Computed values

the (001) surface of Sn-containing Si at −3.5% strain and a relative Br chemical potential of −0.3 eV was studied in r2SCAN, where its specific surface energy equals 0.669 J/m^2, its average surface stress equals -0.0389 N/m, its distance to the nearest phase boundary equals 0.66 eV and its segregation energy (E_segr) equals -0.459 eV.
Within DFT (r2SCAN), the (001) surface of Si-containing Ge at +1.6% strain and a relative Cl chemical potential of −0.05 eV is found to have a specific surface energy of 0.275 J/m^2, a Δμ at which the surface clears of -0.858 eV and a distance to the nearest phase boundary of 0.78 eV.
Within LDA, P in Ge(001) at −3% strain under Se at Δμ = −0.1 eV is found to have a specific surface energy of 0.489 J/m^2, a Δμ at which the surface clears of -0.642 eV, an average surface stress of 1.17 N/m, a distance to the nearest phase boundary of 0.54 eV and a segregation energy (E_segr) of 0.0866 eV.